aluminum nitride (AlN) (F$\bar{4}$3m), Al-site Tl at the (111) ISF, charge 0 by r2SCAN (VASP) => Q$_{Bader}$(Tl), site nearest the fault plane 1.1 e, d$_{min}$(Tl–N) at the site closest to the fault plane 2.149 Å, off-site shift Δr(Tl) at the site closest to the fault 0.04 Å, Q$_{Bader}$(Tl), far from the fault 1.1 e, shortest nearest-neighbour distance d(Tl–N) at a site remote from the fault 2.160 Å, Tl off-site displacement (far from the fault plane) 0.00 Å
GaAs (F-43m), Tl on Ga's site at the intrinsic stacking fault on (111), charge 0 by r2SCAN (VASP) => Q$_{Bader}$(Tl), site nearest the fault plane 0.4 e, d$_{min}$(Tl–As) at the site closest to the fault plane 2.643 Å, off-site shift Δr(Tl) at the site closest to the fault 0.01 Å, Q$_{Bader}$(Tl), far from the fault 0.4 e, shortest nearest-neighbour distance d(Tl–As) at a site remote from the fault 2.635 Å, Tl off-site displacement (far from the fault plane) 0.00 Å